DFT results

r2SCAN+D3(BJ) predicts that a neutral He interstitial in LaAg2O4 (space group I41/a) (28-atom cell) has a density of states within about 0.4 eV of the Fermi level of 0.441 states/eV per atom.
DFT (LDA) gives a substitutional Ba impurity at the Sr site (BaSr) (14-fold site) in Ag2Sr3 (space group No. 148) (11.1% Ba-doped) a density of states within about 0.4 eV of the Fermi level of 0.784 states/eV per atom.
rev-vdW-DF2 gives At2CIn2 (space group No. 164) a density of states within about 0.4 eV of the Fermi level of 0.383 states/eV per atom.
DFT-r2SCAN predicts that a neutral Ti self-interstitial (Ti(i)) in OTi2Zn (space group No. 11) (cell size N_atoms = 32) has a density of states within about 0.4 eV of the Fermi level of 0.597 states/eV per atom.
DFT (LDA) gives a neutral Sc monovacancy (VSc) in Co4NbSc (space group No. 216) (cell size N_atoms = 24) a density of states within about 0.4 eV of the Fermi level of 1.331 states/eV per atom.
DFT-HSE06 gives Au2GaSr5 (space group No. 69) a density of states within about 0.4 eV of the Fermi level of 0.612 states/eV per atom.
DFT-HSE06 gives In substituting for Zn in Hf3Pd3Zn2 (space group P63/mcm) (1 in 8) (remark: doubtful: the average over energy may be far from the value at the Fermi level itself, and can even change the other way) a density of states within about 0.4 eV of the Fermi level of 0.492 states/eV per atom.
DFT-HSE06 gives a neutral Ti antisite on the Zn site (TiZn) (next to 1 Ti, 6 Zn and 7 Zr) in TiZn6Zr5 (space group No. 65) (cell size N_atoms = 36) a density of states within about 0.4 eV of the Fermi level of 0.507 states/eV per atom.
DFT-PBEsol predicts that Co6Ge4Ni (space group No. 156) has a density of states within about 0.4 eV of the Fermi level of 1.056 states/eV per atom, a spin polarisation near the Fermi level of -29.90 % and a largest spin moment on one atom of 1.037 μB.
DFT-r2SCAN predicts that a substitutional Pt impurity at the Mo site (PtMo) in MoSiTi (space group No. 62) (1 out of 8) has a density of states within about 0.4 eV of the Fermi level of 0.552 states/eV per atom.
DFT-r2SCAN predicts that a substitutional N impurity at the C site (NC) (next to 4 Si) in C2GeSi2Sn (space group No. 25) (1 out of 8) has a density of states within about 0.4 eV of the Fermi level of 0.177 states/eV per atom.
DFT-r2SCAN predicts that a neutral Hg antisite on the Ca site (HgCa) in CaHg2 (space group No. 191) (cell size N_atoms = 36) has a density of states within about 0.4 eV of the Fermi level of 0.452 states/eV per atom.
DFT-r2SCAN gives SnY6Zn5 (space group No. 71) a density of states within about 0.4 eV of the Fermi level of 0.656 states/eV per atom.
DFT-HSE06 predicts that Mo13Ta2 (space group No. 2) has a density of states within about 0.4 eV of the Fermi level of 0.409 states/eV per atom.
vdW-DF-cx gives a neutral O interstitial in BaLaPd2As2 (space group P-3m1) (24-atom cell) a density of states within about 0.4 eV of the Fermi level of 0.328 states/eV per atom.
DFT-r2SCAN predicts that a substitutional Co impurity at the Ti site (CoTi) in F6GaTi (space group No. 148) (1 out of 4) (remark: doubtful) has a density of states within about 0.4 eV of the Fermi level of 0.161 states/eV per atom and a spin polarisation near the Fermi level of 68.53 %.